We ran HISS on a single Cl-for-O substitution in an amorphous oxide with cation composition In:Ga:Zn = 1:4:1 (at an O site originally bonded to Zn at 1.96 Å, Zn at 1.98 Å, Ga at 2.02 Å, In at 2.17 Å) (remark: a learned potential made the glass; not checked against measurements; one site in one model) and found that its O-vacancy filling reaction energy vs. ½Cl₂ (q_empty = 0, q_filled = +1, EF at CBM, favorable below zero) is -1.39 eV and its O-vacancy filling reaction energy vs. ½Cl₂ (q_empty = +2, q_filled = +1, EF at CBM, favorable below zero) is -2.50 eV.

We ran HSE06 on one N atom replacing one O atom in a-InGaZnO₄ (mean over 3 sites with 3 In + 1 Ga around the replaced O) (remark: a learned potential made the glass; not checked against measurements, and a related check on crystals missed) and found that its O-vacancy filling reaction energy vs. ½N₂ (q_empty = 0, q_filled = -1, EF at CBM, favorable below zero) is 0.10 eV and its O-vacancy filling reaction energy vs. ½N₂ (q_empty = +2, q_filled = -1, EF at CBM, favorable below zero) is 0.18 eV.

We ran HISS on fluorine substituting for oxygen in amorphous indium gallium oxide with In:Ga = 1:1 (at an O site originally bonded to Ga at 1.82 Å, Ga at 2.01 Å, In at 2.16 Å, In at 2.20 Å) (remark: a learned potential made the glass; not checked against measurements; one site in one model) and found that its O-vacancy filling reaction energy vs. ½F₂ (q_empty = 0, q_filled = +1, EF at CBM, favorable below zero) is -4.31 eV and its O-vacancy filling reaction energy vs. ½F₂ (q_empty = +2, q_filled = +1, EF at CBM, favorable below zero) is -4.37 eV.

When a single F-for-O substitution in an amorphous oxide with cation composition In:Ga:Zn = 1:3:2 (at an O site originally bonded to Ga at 1.79 Å, Zn at 1.94 Å, Zn at 2.10 Å, In at 2.41 Å) is calculated with HSE06 (relaxed in HSE06) (remark: a learned potential made the glass; not checked against measurements; one site in one model), the O-vacancy filling reaction energy vs. ½F₂ (q_empty = 0, q_filled = +1, EF at CBM, favorable below zero) is -3.37 eV and the O-vacancy filling reaction energy vs. ½F₂ (q_empty = +2, q_filled = +1, EF at CBM, favorable below zero) is -5.06 eV.

When nitrogen substituting for oxygen in amorphous indium gallium oxide with In:Ga = 3:1 (at an O site originally bonded to Ga at 1.82 Å, In at 2.23 Å, In at 2.24 Å) is calculated with HSE06 (relaxed in HSE06) (remark: a learned potential made the glass; not checked against measurements, and a related check on crystals missed; one site in one model), the O-vacancy filling reaction energy vs. ½N₂ (q_empty = 0, q_filled = -1, EF at CBM, favorable below zero) is 0.47 eV and the O-vacancy filling reaction energy vs. ½N₂ (q_empty = +2, q_filled = -1, EF at CBM, favorable below zero) is 0.30 eV.

When N on O's site in amorphous In-Ga-Zn oxide (In:Ga:Zn = 2:3:1) (mean over sites) is calculated with r2SCAN (remark: a learned potential made the glass; not checked against measurements, and a related check on crystals missed; the sites that gave a value needn't be typical), the O-vacancy filling reaction energy vs. ½N₂ (q_empty = 0, q_filled = -1, EF at CBM, favorable below zero) is 0.16 eV and the O-vacancy filling reaction energy vs. ½N₂ (q_empty = +2, q_filled = -1, EF at CBM, favorable below zero) is 0.21 eV.

When a single F-for-O substitution in an amorphous oxide with cation composition In:Ga:Zn = 3:1:1 (mean over sites) is calculated with DD-PBE0 (remark: a learned potential made the glass; not checked against measurements; the sites that gave a value needn't be typical), the O-vacancy filling reaction energy vs. ½F₂ (q_empty = 0, q_filled = +1, EF at CBM, favorable below zero) is -4.39 eV and the O-vacancy filling reaction energy vs. ½F₂ (q_empty = +2, q_filled = +1, EF at CBM, favorable below zero) is -4.52 eV.

We ran DD-PBE0 on Cl on O's site in amorphous In-Ga-Zn oxide (In:Ga:Zn = 2:1:2) (at an O site originally bonded to Ga at 1.94 Å, Zn at 1.98 Å, Zn at 1.99 Å, In at 2.22 Å) (remark: a learned potential made the glass; not checked against measurements; one site in one model) and found that its O-vacancy filling reaction energy vs. ½Cl₂ (q_empty = 0, q_filled = +1, EF at CBM, favorable below zero) is -1.86 eV and its O-vacancy filling reaction energy vs. ½Cl₂ (q_empty = +2, q_filled = +1, EF at CBM, favorable below zero) is -2.71 eV.

We ran HSE06 (relaxed in HSE06) on chlorine substituting for oxygen in amorphous indium gallium oxide with In:Ga = 1:2 (at an O site originally bonded to Ga at 1.83 Å, In at 2.06 Å, In at 2.15 Å) (remark: a learned potential made the glass; not checked against measurements; one site in one model) and found that its O-vacancy filling reaction energy vs. ½Cl₂ (q_empty = 0, q_filled = +1, EF at CBM, favorable below zero) is -0.89 eV and its O-vacancy filling reaction energy vs. ½Cl₂ (q_empty = +2, q_filled = +1, EF at CBM, favorable below zero) is -1.32 eV.

When N on O's site in amorphous In-Ga-Zn oxide (In:Ga:Zn = 5:1:6) (at an O site originally bonded to Zn at 2.02 Å, In at 2.14 Å, Zn at 2.24 Å, In at 2.36 Å) is calculated with r2SCAN (remark: a learned potential made the glass; not checked against measurements, and a related check on crystals missed; one site in one model), the O-vacancy filling reaction energy vs. ½N₂ (q_empty = 0, q_filled = -1, EF at CBM, favorable below zero) is 1.30 eV and the O-vacancy filling reaction energy vs. ½N₂ (q_empty = +2, q_filled = -1, EF at CBM, favorable below zero) is 1.95 eV.

When nitrogen substituting for oxygen in amorphous indium zinc oxide with In:Zn = 1:1 (at an O site originally bonded to Zn at 1.97 Å, Zn at 1.98 Å, Zn at 2.02 Å, In at 2.21 Å) is calculated with HISS (remark: a learned potential made the glass; not checked against measurements, and a related check on crystals missed; one site in one model), the O-vacancy filling reaction energy vs. ½N₂ (q_empty = 0, q_filled = -1, EF at CBM, favorable below zero) is -0.28 eV and the O-vacancy filling reaction energy vs. ½N₂ (q_empty = +2, q_filled = -1, EF at CBM, favorable below zero) is 0.08 eV.

We ran HISS on F on O's site in amorphous In-Ga-Zn oxide (In:Ga:Zn = 1:3:6) (at an O site originally bonded to Ga at 1.93 Å, Zn at 1.96 Å, Zn at 1.99 Å, Zn at 2.05 Å) (remark: a learned potential made the glass; not checked against measurements; one site in one model) and found that its O-vacancy filling reaction energy vs. ½F₂ (q_empty = 0, q_filled = +1, EF at CBM, favorable below zero) is -4.61 eV and its O-vacancy filling reaction energy vs. ½F₂ (q_empty = +2, q_filled = +1, EF at CBM, favorable below zero) is -4.99 eV.

When Cl on O's site in amorphous In-Ga-Zn oxide (In:Ga:Zn = 1:1:2) (at an O site originally bonded to Ga at 1.90 Å, Zn at 2.08 Å, In at 2.09 Å, Zn at 2.25 Å) is calculated with r2SCAN (remark: a learned potential made the glass; not checked against measurements; one site in one model), the O-vacancy filling reaction energy vs. ½Cl₂ (q_empty = 0, q_filled = +1, EF at CBM, favorable below zero) is -1.96 eV and the O-vacancy filling reaction energy vs. ½Cl₂ (q_empty = +2, q_filled = +1, EF at CBM, favorable below zero) is -1.73 eV.

When fluorine substituting for oxygen in amorphous gallium zinc oxide with Ga:Zn = 1:1 (at an O site originally bonded to Ga at 1.80 Å, Zn at 1.85 Å, Zn at 1.96 Å) is calculated with HSE06 (relaxed in HSE06) (remark: a learned potential made the glass; not checked against measurements; one site in one model; includes a lasting rearrangement of the glass), the O-vacancy filling reaction energy vs. ½F₂ (q_empty = 0, q_filled = +1, EF at CBM, favorable below zero) is -3.25 eV and the O-vacancy filling reaction energy vs. ½F₂ (q_empty = +2, q_filled = +1, EF at CBM, favorable below zero) is -4.90 eV.

When a single F-for-O substitution in an amorphous oxide with cation composition In:Ga:Zn = 2:1:3 (at an O site originally bonded to Zn at 1.98 Å, Zn at 2.02 Å, In at 2.07 Å, In at 2.23 Å) is calculated with DD-PBE0 (remark: a learned potential made the glass; not checked against measurements; one site in one model), the O-vacancy filling reaction energy vs. ½F₂ (q_empty = 0, q_filled = +1, EF at CBM, favorable below zero) is -3.79 eV and the O-vacancy filling reaction energy vs. ½F₂ (q_empty = +2, q_filled = +1, EF at CBM, favorable below zero) is -5.70 eV.

When one Cl atom replacing one O atom in a-Ga₂O₃ (at an O site originally bonded to Ga at 1.79 Å, Ga at 1.86 Å, Ga at 1.98 Å) is calculated with r2SCAN (remark: a learned potential made the glass; not checked against measurements; one site in one model), the O-vacancy filling reaction energy vs. ½Cl₂ (q_empty = 0, q_filled = +1, EF at CBM, favorable below zero) is -0.28 eV and the O-vacancy filling reaction energy vs. ½Cl₂ (q_empty = +2, q_filled = +1, EF at CBM, favorable below zero) is -2.54 eV.

When a single N-for-O substitution in an amorphous oxide with cation composition In:Ga:Zn = 4:2:3 (at an O site originally bonded to Ga at 1.88 Å, Zn at 2.05 Å, Zn at 2.06 Å, In at 2.41 Å) is calculated with HSE06 (relaxed in HSE06) (remark: a learned potential made the glass; not checked against measurements, and a related check on crystals missed; one site in one model), the O-vacancy filling reaction energy vs. ½N₂ (q_empty = 0, q_filled = -1, EF at CBM, favorable below zero) is -0.70 eV and the O-vacancy filling reaction energy vs. ½N₂ (q_empty = +2, q_filled = -1, EF at CBM, favorable below zero) is -1.21 eV.

We ran DD-PBE0 on Cl on O's site in amorphous In-Ga-Zn oxide (In:Ga:Zn = 5:1:3) (mean over sites) (remark: a learned potential made the glass; not checked against measurements; the sites that gave a value needn't be typical) and found that its O-vacancy filling reaction energy vs. ½Cl₂ (q_empty = 0, q_filled = +1, EF at CBM, favorable below zero) is -1.11 eV and its O-vacancy filling reaction energy vs. ½Cl₂ (q_empty = +2, q_filled = +1, EF at CBM, favorable below zero) is -1.27 eV.

We ran DD-PBE0 on Cl on O's site in amorphous In-Ga-Zn oxide (In:Ga:Zn = 3:2:1) (at an O site originally bonded to Ga at 1.86 Å, Ga at 1.95 Å, In at 2.15 Å) (remark: a learned potential made the glass; not checked against measurements; one site in one model; includes a lasting rearrangement of the glass) and found that its O-vacancy filling reaction energy vs. ½Cl₂ (q_empty = 0, q_filled = +1, EF at CBM, favorable below zero) is -2.70 eV and its O-vacancy filling reaction energy vs. ½Cl₂ (q_empty = +2, q_filled = +1, EF at CBM, favorable below zero) is -2.75 eV.

When Cl on O's site in amorphous In-Ga-Zn oxide (In:Ga:Zn = 2:1:1) (at an O site originally bonded to Ga at 1.86 Å, Ga at 1.88 Å, Zn at 2.10 Å, In at 2.14 Å) is calculated with DD-PBE0 (remark: a learned potential made the glass; not checked against measurements; one site in one model), the O-vacancy filling reaction energy vs. ½Cl₂ (q_empty = 0, q_filled = +1, EF at CBM, favorable below zero) is -1.04 eV and the O-vacancy filling reaction energy vs. ½Cl₂ (q_empty = +2, q_filled = +1, EF at CBM, favorable below zero) is -1.97 eV.

We ran HSE06 on Cl on O's site in amorphous In-Zn oxide (In:Zn = 1:5) (at an O site originally bonded to Zn at 1.94 Å, Zn at 1.94 Å, Zn at 2.03 Å, Zn at 2.14 Å) (remark: a learned potential made the glass; not checked against measurements; one site in one model) and found that its O-vacancy filling reaction energy vs. ½Cl₂ (q_empty = 0, q_filled = +1, EF at CBM, favorable below zero) is -2.41 eV and its O-vacancy filling reaction energy vs. ½Cl₂ (q_empty = +2, q_filled = +1, EF at CBM, favorable below zero) is -1.64 eV.

We ran DD-PBE0 on fluorine substituting for oxygen in amorphous indium gallium oxide with In:Ga = 1:5 (at an O site originally bonded to Ga at 1.83 Å, Ga at 1.85 Å, In at 2.13 Å) (remark: a learned potential made the glass; not checked against measurements; one site in one model) and found that its O-vacancy filling reaction energy vs. ½F₂ (q_empty = 0, q_filled = +1, EF at CBM, favorable below zero) is -3.39 eV and its O-vacancy filling reaction energy vs. ½F₂ (q_empty = +2, q_filled = +1, EF at CBM, favorable below zero) is -6.50 eV.

We ran HSE06 on a single N-for-O substitution in an amorphous oxide with cation composition In:Ga:Zn = 1:1:4 (at an O site originally bonded to Zn at 1.91 Å, Zn at 1.95 Å, Zn at 1.96 Å, In at 2.18 Å) (remark: a learned potential made the glass; not checked against measurements, and a related check on crystals missed; one site in one model) and found that its O-vacancy filling reaction energy vs. ½N₂ (q_empty = 0, q_filled = -1, EF at CBM, favorable below zero) is 0.87 eV and its O-vacancy filling reaction energy vs. ½N₂ (q_empty = +2, q_filled = -1, EF at CBM, favorable below zero) is 0.57 eV.

When F on O's site in amorphous In-Zn oxide (In:Zn = 5:1) (at an O site originally bonded to Zn at 1.86 Å, Zn at 1.98 Å, In at 2.04 Å) is calculated with HSE06 (remark: a learned potential made the glass; not checked against measurements; one site in one model), the O-vacancy filling reaction energy vs. ½F₂ (q_empty = 0, q_filled = +1, EF at CBM, favorable below zero) is -3.75 eV and the O-vacancy filling reaction energy vs. ½F₂ (q_empty = +2, q_filled = +1, EF at CBM, favorable below zero) is -4.37 eV.

We ran HISS on fluorine substituting for oxygen in amorphous gallium zinc oxide with Ga:Zn = 1:2 (at an O site originally bonded to Ga at 1.86 Å, Ga at 1.87 Å, Zn at 2.00 Å) (remark: a learned potential made the glass; not checked against measurements; one site in one model) and found that its O-vacancy filling reaction energy vs. ½F₂ (q_empty = 0, q_filled = +1, EF at CBM, favorable below zero) is -3.82 eV and its O-vacancy filling reaction energy vs. ½F₂ (q_empty = +2, q_filled = +1, EF at CBM, favorable below zero) is -5.16 eV.

When N on O's site in amorphous Ga-Zn oxide (Ga:Zn = 5:1) (at an O site originally bonded to Ga at 1.83 Å, Ga at 1.86 Å, Ga at 1.93 Å) is calculated with HSE06 (remark: a learned potential made the glass; not checked against measurements, and a related check on crystals missed; one site in one model; includes a lasting rearrangement of the glass), the O-vacancy filling reaction energy vs. ½N₂ (q_empty = 0, q_filled = -1, EF at CBM, favorable below zero) is -1.08 eV and the O-vacancy filling reaction energy vs. ½N₂ (q_empty = +2, q_filled = -1, EF at CBM, favorable below zero) is -3.29 eV.

When Cl on O's site in amorphous In-Ga-Zn oxide (In:Ga:Zn = 1:2:1) (at an O site originally bonded to Ga at 1.84 Å, Ga at 1.87 Å, Zn at 2.33 Å) is calculated with HISS (remark: a learned potential made the glass; not checked against measurements; one site in one model), the O-vacancy filling reaction energy vs. ½Cl₂ (q_empty = 0, q_filled = +1, EF at CBM, favorable below zero) is -2.03 eV and the O-vacancy filling reaction energy vs. ½Cl₂ (q_empty = +2, q_filled = +1, EF at CBM, favorable below zero) is -2.96 eV.

We ran r2SCAN on fluorine substituting for oxygen in amorphous indium zinc oxide with In:Zn = 1:2 (at an O site originally bonded to Zn at 1.86 Å, Zn at 1.90 Å, Zn at 1.90 Å) (remark: a learned potential made the glass; not checked against measurements; one site in one model) and found that its O-vacancy filling reaction energy vs. ½F₂ (q_empty = 0, q_filled = +1, EF at CBM, favorable below zero) is -4.53 eV and its O-vacancy filling reaction energy vs. ½F₂ (q_empty = +2, q_filled = +1, EF at CBM, favorable below zero) is -4.53 eV.

When a single F-for-O substitution in an amorphous oxide with cation composition In:Ga:Zn = 10:1:1 (at an O site originally bonded to In at 2.15 Å, In at 2.15 Å, In at 2.21 Å, In at 2.21 Å) is calculated with r2SCAN (remark: a learned potential made the glass; not checked against measurements; one site in one model), the O-vacancy filling reaction energy vs. ½F₂ (q_empty = 0, q_filled = +1, EF at CBM, favorable below zero) is -5.06 eV and the O-vacancy filling reaction energy vs. ½F₂ (q_empty = +2, q_filled = +1, EF at CBM, favorable below zero) is -4.96 eV.

We ran HSE06 (relaxed in HSE06) on F on O's site in amorphous In-Zn oxide (In:Zn = 2:1) (at an O site originally bonded to Zn at 1.87 Å, In at 2.04 Å, Zn at 2.05 Å) (remark: a learned potential made the glass; not checked against measurements; one site in one model) and found that its O-vacancy filling reaction energy vs. ½F₂ (q_empty = 0, q_filled = +1, EF at CBM, favorable below zero) is -4.02 eV and its O-vacancy filling reaction energy vs. ½F₂ (q_empty = +2, q_filled = +1, EF at CBM, favorable below zero) is -4.92 eV.